DFT results

4H-SiC, doped with 10^20.7 cm⁻³ Al, grown at 2200 °C with anion share 1 and 10^−1 bar of hydrogen was studied in r²SCAN (remark: hydrogen from H2 or its compound with the anion, whichever gives it the lower chemical potential; in holes, at the solubility limit), where its log10 of the maximum achievable doping in cm⁻³ equals 20.65. beryllium-doped GaAs with a dopant concentration of 10^19.25 cm⁻³, annealed at 550 °C after growth at 550 °C, an anion share of 0.52 and a hydrogen partial pressure of 10^−1 bar was studied in HSE (33% exact exchange) defect energies in mass action (remark: in holes, at the solubility limit), where its log10 of the maximum achievable doping in cm⁻³ equals 19.46.